Compound  Case  Theory  Remark  Initial-state Zn 1s core-level binding energy shift relative to the Zn average in the defect-free film [eV]  Zn 1s binding energy shift in the initial-state approximation, relative to the same atom without the defect [eV]
low-density non-crystalline InGaZnO4 (mass density 5.53 g/cm³)  Zn atom (bonded to 4 O; 3.30 Å from the defect) at an O vacancy holding two H (charge 0; as two H on metals; the missing O was bonded to 3 In and 1 Ga; nearest metals Ga at 1.9 Å, In at 2.3 Å, In at 2.4 Å, In at 2.8 Å and Zn at 3.3 Å)  DFT (r2SCAN)  not checked against measurements; a learned potential made the glass; includes a lasting rearrangement of the glass; with the core hole its sign may differ  -0.05  0.00